In3PS3 (Pmn2_1) / r2SCAN / powder d: 23.6 pm/V / largest d with pump and harmonic polarised alike: 35.3 pm/V / Miller ratio: 0.157 pm/V